Calculated properties

| crystal | symmetry | system | lab value | theory | remark | result |
|---|---|---|---|---|---|---|
| BeCdSeTe | Pmm2 | +1.5% (100) biaxial strain | - | DFT-HSE06 | - | unit cell dimension a 4.002 Å; b lattice parameter 4.192 Å; c-axis lattice parameter 6.153 Å; mass density 5.276 g/cm³; average nearest-neighbor distance ⟨d_NN⟩ 2.455 Å; shortest bond length from Te to its first coordination sphere 2.487 Å |
| ScGeSe3 | Cmc21 | -0.5% (010) biaxial strain | - | DFT-HSE06 | - | density of states within about 0.2 eV of the Fermi energy 0.184 states/eV per atom |
| TmBi2Se4Br | P4/mmm | - | - | DFT-HSE06 | - | net magnetization 0.23 Bohr magnetons per atom |
| VSn | Cmmm | - | - | GAM | - | computed E_g 0.00 eV |
| CuAl2AsS2 | I-4m2 | - | - | DFT-r2SCAN | - | lowest Γ-point phonon frequency excluding acoustic modes (imaginary reported as negative) 80.42 cm-1 |
| MgGe2 | R-3m | - | - | MACE-MPA-0 (machine-learned potential) | - | volume 21.1 Å³ per atom |
| ordered Mg0.75Zn0.25O | C2/m | - | - | DFT-r2SCAN | - | computed E_g 4.07 eV |
| RuAgCu2 | Pmm2 | - | - | DFT-PBEsol | - | enthalpy of formation 0.36 eV atom⁻¹ |
| BNbO4 | F-43m | - | - | MACE-MPA-0 (machine-learned potential) | - | enthalpy of formation -2.56 eV atom⁻¹ |
| LaHgAsO | P4/nmm | - | - | DFT-HSE06 | - | computed E_g 0.85 eV |
| Ge3Ga3Sb3Se2S | P31m | - | - | r2SCAN+D3(BJ) | - | mass density 5.074 g/cm³; average nearest-neighbor distance ⟨d_NN⟩ 2.473 Å; unit cell dimension a 6.806 Å; c-axis lattice parameter 8.014 Å; mean Se–neighbor distance (3 nearest neighbors) 2.519 Å; mean S–neighbor distance (3 nearest neighbors) 2.397 Å |
| Ag4Cu2Ga | I4/mmm | - | - | DFT-PBEsol | - | bulk modulus B_0 113 GPa |
| high-temperature Ru2Ge3 | - | 3 GPa | - | PET-MAD-S 1.6 (machine-learned potential) | without LO-TO splitting | highest Γ-point phonon frequency 324 cm-1 |
| ordered Rb0.5K0.5LiSe | P4mm | - | - | DFT-PBEsol | without LO-TO splitting | highest Γ-point phonon frequency 365 cm-1 |
| ZrTi3Si4 | Cm | +1% uniaxial strain along [100] | - | DFT-r2SCAN | without LO-TO splitting | highest Γ-point phonon frequency 467 cm-1 |
| α-Sr2VO4 | I4/mmm | - | - | DFT-r2SCAN | - | density of states within about 0.2 eV of the Fermi energy 0.289 states/eV per atom; spin polarization around the Fermi energy 97.73 %; maximum spin magnetic moment on a single atom 0.858 μ_B |
| LaPtSi | Fdd2 | - | - | DFT-r2SCAN | - | density of states within about 0.4 eV of the Fermi energy 0.614 states/eV per atom; largest normal-mode wavenumber at the simulation cell's Brillouin-zone center 325.7 cm-1 |
| Ca2Pd3Ga | R-3m | - | - | DFT-PBEsol | - | density of states within about 0.2 eV of the Fermi energy 0.398 states/eV per atom; Hill-averaged shear modulus G_H 38.87 GPa; E_VRH 103.1 GPa; elastic constant C11 169.2 GPa; elastic constant C12 58.54 GPa; elastic constant C13 64.36 GPa |
| corundum-type V2O3 | - | - | ordered moment 1.2 μB (for V) | PBEsol+SOC | - | density of states within about 0.4 eV of the Fermi energy 0.782 states/eV per atom; maximum spin magnetic moment on a single atom 1.147 μ_B; maximum absolute site-resolved orbital moment m_orb 0.029 μ_B |
| Ba2ZrPbO6 | Fm-3m | +1% uniaxial strain along [111], other dimensions held | - | DFT-r2SCAN | without LO-TO splitting | highest Γ-point phonon frequency 738 cm-1 |
| LiCa2PO | P4/mmm | - | - | MACE-MPA-0 (machine-learned potential) | - | volume 17.6 Å³ per atom |
| ZrCuGe2 | P4/nmm | - | - | r2SCAN+rVV10 | - | enthalpy of formation -0.54 eV atom⁻¹ |
| Mg3Zn3S4Se2 | P4mm | on the lattice of Mg3Cd3S4Se2 | - | DFT-HSE06 | - | computed E_g 1.19 eV |
| V3Mo3Au2 | R32 | on the lattice of V3Mo3Ni2 | - | DFT-r2SCAN | - | average nearest-neighbor distance ⟨d_NN⟩ 2.436 Å; avg. NN distance at the Au site (12 neighbors) 2.661 Å |